Simulation summary

[HISS] LaCo2 in #191, (11-20) facet, film thickness 7.8 Å (remark: doubtful: it includes the strain energy of another functional's geometry): surface energy σ = 0.55 J/m²
[PBEsol+D3(BJ)] CdZn2S3 in Cc, (010) surface, 5.9 Å film (remark: doubtful: it includes the strain energy of another functional's geometry): surface energy σ = 0.85 J/m²
[r2SCAN+rVV10] Y2FeC2 in C2/m, (010) surface, 10.0 Å film: surface energy σ = 1.43 J/m²
[r2SCAN meta-GGA] CrP2 in C2/m, (100) surface, 10.6 Å film: surface energy σ = 1.53 J/m²
[HSE06 hybrid DFT] Al2AsBi in #122, (110) facet, film thickness 6.4 Å: surface energy σ = 0.63 J/m²
[r2SCAN meta-GGA] YSeO3F in P21/c, (001) surface, 7.0 Å film: surface energy σ = 0.56 J/m²
[HSE06 hybrid DFT] L12 PtNi3 in #221, (311) facet, film thickness 6.5 Å (remark: doubtful: it includes the strain energy of another functional's geometry): surface energy σ = 1.53 J/m²
[r2SCAN meta-GGA] Sr2MgBi2 in #36, (110) facet, film thickness 9.4 Å: surface energy σ = 0.75 J/m²
[r2SCAN+D3(BJ)] Ir3Zn in #139, (100) facet, film thickness 3.8 Å: surface energy σ = 2.81 J/m²
[DFT-LDA] Zr2Ti3Ge4 in #14, (010) facet, film thickness 6.9 Å (remark: doubtful: it includes the strain energy of another functional's geometry): surface energy σ = 2.41 J/m²
[PET-OMAD-S (machine-learned potential)] Ag3Cu in #194, (0001) facet, film thickness 9.1 Å: surface energy σ = 1.07 J/m²
[SevenNet-0 (machine-learned potential)] YAgSn in P63mc, (10-10) surface, 16.2 Å film: surface energy σ = 1.11 J/m²
[PET-MAD-S 1.6 (machine-learned potential)] AgTeI in C2/m, (010) surface, 8.4 Å film: surface energy σ = 0.32 J/m²
[GGA-PBEsol] baria in #194, (10-10) facet, film thickness 11.7 Å: surface energy σ = 0.47 J/m²
[N12] Au4Al in P213, (001) surface, 10.4 Å film (remark: doubtful: it includes the strain energy of another functional's geometry): surface energy σ = 1.19 J/m²
[HSE06 hybrid DFT] Ir2Ni in #62, (001) facet, film thickness 7.9 Å (remark: doubtful: it includes the strain energy of another functional's geometry): surface energy σ = 2.63 J/m²
[MEAM (force field)] Ag8Cu in #162, (0001) facet, film thickness 20.8 Å: surface energy σ = 0.84 J/m²
[PET-OMat-S (machine-learned potential)] BeAg2SnS4 in #121, (100) facet, film thickness 5.2 Å: surface energy σ = 0.55 J/m²
[MS1] ordered Cd0.6Hg0.4S0.4Te0.6 in #8, (010) facet, film thickness 8.8 Å (remark: doubtful: it includes the strain energy of another functional's geometry): surface energy σ = 0.17 J/m²
[PET-OMat-S (machine-learned potential)] Y7Pd2S2 in #44, (010) facet, film thickness 22.3 Å: surface energy σ = 1.17 J/m²
[r2SCAN+SOC] FeB-type zirconium monosilicide, (110) facet, film thickness 8.3 Å: surface energy σ = 1.88 J/m²
[HSE12] Ag4Cu in #129, (100) facet, film thickness 4.3 Å (remark: doubtful: it includes the strain energy of another functional's geometry): surface energy σ = 0.98 J/m²
[GGA-PBEsol] VNi3 in P63/mmc, (10-10) surface, 8.5 Å film: surface energy σ = 2.66 J/m²
[EAM (force field)] TiTa2Mo3 in P4/mmm, (110) surface, 6.7 Å film: surface energy σ = 2.01 J/m²
[DFT-LDA] CaYAuSn in #216, (110) facet, film thickness 12.9 Å (remark: doubtful: it includes the strain energy of another functional's geometry): surface energy σ = 0.85 J/m²
[r2SCAN+rVV10] MoRuIrO6 in #156, (11-20) facet, film thickness 6.9 Å (remark: doubtful: it includes the strain energy of another functional's geometry): surface energy σ = 1.79 J/m²
[HSE06 hybrid DFT] NiSbO2 in C2221, (010) surface, 8.4 Å film (remark: doubtful: it includes the strain energy of another functional's geometry): surface energy σ = 1.40 J/m²
[HISS] α-V2O5 in Pmmn, (100) surface, 3.5 Å film (remark: doubtful: it includes the strain energy of another functional's geometry): surface energy σ = 0.44 J/m²
[r2SCAN meta-GGA] Mn2SnF6 in #162, (11-20) facet, film thickness 8.3 Å: surface energy σ = 0.32 J/m²
[GGA-PBEsol] Sc2CoSi2 in #127, (100) facet, film thickness 15.2 Å: surface energy σ = 1.95 J/m²
[HSEsol] AgHg2InS4 in #8, (010) facet, film thickness 6.2 Å (remark: doubtful: it includes the strain energy of another functional's geometry): surface energy σ = 0.29 J/m²
[HSE06 hybrid DFT] L21 GdCu2In, (110) facet, film thickness 4.6 Å (remark: doubtful: it includes the strain energy of another functional's geometry): surface energy σ = 1.17 J/m²